* 3C-SiC (space group F-43m, no. 216), Er_Si defect: HSE06 Er–C nearest-neighbour bond length for charge +1 2.20 Å, off-center distance of the Er dopant, charge state +1 0.18 Å, Er–C nearest-neighbour bond length for charge 0 2.20 Å, off-center distance of the Er dopant, charge state 0 0.17 Å, Er–C nearest-neighbour bond length for charge -1 2.20 Å, off-center distance of the Er dopant, charge state -1 0.01 Å